DFT results

We ran r2SCAN on a neutral nitrogen vacancy defect ($\mathrm{Vac_{N}}$) in N$_2$Si$_2$Zn (Pbca) (nitrogen-rich environment) and found that its formation energy is 4.2 eV.
When a neutral carbon vacancy defect ($\mathrm{Vac_{C}}$) in C$_2$HfNb$_2$ (R$\bar{3}$m) (carbon-rich environment) is calculated with LDA, the formation energy is 2.6 eV.
When a neutral nitrogen vacancy defect ($\mathrm{Vac_{N}}$) in As$_3$BN (P312) (nitrogen-rich environment) is calculated with r2SCAN, the formation energy is 7.1 eV.
When a neutral cobalt vacancy defect ($\mathrm{Vac_{Co}}$) in Co$_3$Ga$_4$Ni$_4$Zn (Pmma) (cobalt-rich environment) is calculated with r2SCAN, the formation energy is 0.3 eV.